Simulation summary

Calculations on the band of the Si-O stretch of O bonded to Hf and Si (mixed with the O-C stretch of CH3 bonded to O; one mode per cell) at the reacting site after the step O-H* + Hf(OMe)4 → O-Hf(OMe)3* + MeOH on (101) surface of α-cristobalite SiO<sub>2</sub> with 4.9 Q³ silanols/nm² (1.6 nm² supercell) with r²SCAN+rVV10 (remark: the product may have lower forms) yield an average length of the stretching bonds of 1.603 Å, a Cartesian harmonic force constant k coupling the two atoms along their bond of 27.4 eV/Å² and a portion of the band attributable to the stated motion of 46 %.